First-principles data

Within r2SCAN meta-GGA, interstitial H paired with Mn substituting for Cu in tetragonal CuAl2 (space group I4/mcm, No. 140) (θ-type cell of 96 sites, r = 1.60 Å, 3 common host neighbours, 3 Al around H) is found to have a shortest H-Al interatomic distance of 1.83 Å.